Calculated properties

formula & space group & theory & remark & result \\
\hline
V3WSi2 & Fmm2 & HSE & - & θ_D from the mean sound velocity 537.9 K \\
Nb4B2SnTe & P-6m2 & SOGGA & - & density of electronic states g(E) within roughly 0.2 eV on either side of the Fermi level 0.418 states/eV per atom \\
AgTeS & P1 & GGA-PBEsol & doubtful & mean clamped-ion dielectric constant 19.38; zero-frequency electronic refractive index (directional average) 4.402 \\
NiAgAl2 & R3m & PET-OMat-S (machine-learned potential) & - & arithmetic mean of the Voigt and Reuss shear moduli 39.26 GPa; VRH Young's modulus 104.6 GPa; elastic stiffness coefficient c11 146.9 GPa; elastic stiffness coefficient c12 85.75 GPa; elastic stiffness coefficient c13 69.28 GPa; elastic stiffness coefficient c33 196.4 GPa \\